First-principles data

Mg2NbSb3 (space group Cmcm) / r2SCAN meta-GGA / ρ: 5.696 g/cm^3 / mean nearest-neighbour distance: 2.793 Å / unit-cell parameter a: 14.06 Å / unit cell dimension b: 7.236 Å / unit cell dimension c: 5.807 Å / average bond length from Nb to its 4 closest atoms: 2.792 Å
Ba5Se2S2Te (space group Immm) / B1WC / calculated bandgap energy: 2.67 eV